First-principles data

With DFT (LDA), we obtain for a neutral H interstitial in InGaSe2 (P-3m1) (32-atom cell) (remark: doubtful) a M_tot per cell of 0.001 Bohr magnetons and a max. atomic spin moment ms of 0.000 Bohr magnetons.
With DFT-PBE, we obtain for a nitrogen substitutional on oxygen (NO) (site 3 of 6) in Pb3ZrTi2O9 (No. 25) (substituted fraction x = 1/18) (remark: doubtful) a M_tot per cell of 0.942 Bohr magnetons and a max. atomic spin moment ms of 0.226 Bohr magnetons.